hexagonal Tc4ZrSc(0001) surface (space group P63mc) | r2SCAN meta-GGA | surface energy per unit area 2.53 J m-2
rhombohedral Ge2Te3(0001) surface (space group R-3) | r2SCAN+rVV10 | surface energy per unit area 0.13 J m-2
cubic Zn2NiTi(210) surface (space group F-43m), no spin | r2SCAN meta-GGA | surface energy per unit area 1.94 J m-2
hexagonal Pt2PdTe3(21-30) surface (space group P63/mmc) | r2SCAN+rVV10 | surface energy per unit area 0.67 J m-2
CdIn2TiO6 (space group R3), (10-17) surface | r2SCAN meta-GGA (remark: may be polar) | surface energy per unit area 1.27 J m-2
InAl3Sb4 (space group P-43m), (331) surface | r2SCAN+rVV10 (remark: may be polar) | surface energy per unit area 0.83 J m-2
rhombohedral Cd3Hg3TlGeSb3Se12(01-12) surface (space group R3) | r2SCAN+rVV10 | surface energy per unit area 0.50 J m-2
hexagonal MgSi2C2(0001) surface (space group P63/mmc) | r2SCAN meta-GGA (remark: may be polar) | surface energy per unit area 2.41 J m-2
cubic ordered Hf0.75Ti0.25NiGe(221) surface (space group P-43m), no spin | r2SCAN meta-GGA (remark: may be polar) | surface energy per unit area 2.35 J m-2
hexagonal Tl3BSe3(10-10) surface (space group P63/m) | r2SCAN meta-GGA | surface energy per unit area 0.03 J m-2
HfIrSn (space group P-62m), (20-21) surface | r2SCAN meta-GGA | surface energy per unit area 1.52 J m-2
orthorhombic NiYbSi2(001) surface (space group Cmcm), no spin | r2SCAN meta-GGA | surface energy per unit area 1.49 J m-2